Simulation summary

Mo(110) (clean) vs. a-SiO2 (4.1 OH nm⁻²), initial uptake of pentakis(dimethylamido)tantalum with no inhibitor, precursor at 10 Pa / transition-state theory on optB88-vdW//r2SCAN+rVV10 (no better than guessing on published processes) (remark: r2SCAN+rVV10 missed its lab check on sticking probabilities; first steps on ideal surfaces, not a film's selectivity; one patch of a glass that a learned potential made; the slab has a lower form; this approach missed its lab check on selectivity; uptake on Mo(110) may be too high) / log10 of the uptake selectivity for Mo(110) over SiO2 (ratio of rates) at 150 °C 0.0 / log10 of the uptake selectivity for Mo(110) over SiO2 (ratio of rates) at 250 °C 0.0 / log10 of the uptake selectivity for Mo(110) over SiO2 (ratio of rates) at 350 °C 0.0